According to r2SCAN, the O–Sn complex (O$_\text{P}$–Sn$_\text{In}$) in InP (charge 0, atom: In with 1 O at 2.17 Å and 3 P at 2.55 to 2.59 Å, 2.2 Å from the defect) has a ground-state Bader charge of In of 1.01 e and a change in In Bader charge relative to the perfect crystal of 0.19 e.
According to r2SCAN, an extra In atom in amorphous Ru37Ta37N26 (relaxed from the largest voids, mean over sites) (remark: a learned potential made the glass) has an electrons lost by In at its resting site (Bader analysis) of 0.17 e, a V$_{Bader}$(In) at the energy minimum of 18.3 Å3, a magnetic moment of In at rest of 0 Bohr magnetons and a nearest-neighbor distance of In in the relaxed structure of 2.53 angstrom.
At the r2SCAN level, substitutional In on the Ta site in amorphous Cu$_{50}$Ta$_{50}$ (mean over sites) (remark: a learned potential made the glass) shows an electrons lost by In according to Bader charge analysis of -0.16 e, an In Bader volume of 18.1 Å3, a magnetic moment per In atom of 0 Bohr magnetons and a NN distance around In of 2.58 angstrom.
At the r2SCAN level, In interstitial in a-La$_{2}$O$_{3}$ (charge +1, mean over cells) (remark: a learned potential made the glass) shows a Bader charge on the indium (In) atom before migration of 0.66 e, a total magnetization at the starting point of the migration path of 0.0 Bohr magnetons, a minimum In–neighbour separation at the beginning of the migration path of 2.18 angstrom and a strain energy of the amorphous host at the initial state of the hop of -0.43 eV.